Cs2CeIBr5 (Cm) by MS2 (remark: doubtful: it includes the strain energy of another functional's geometry) -> energy of mixing from Cs2CeBr6 and Cs2CeI6 in the P-3m1 structure 3.858 meV/atom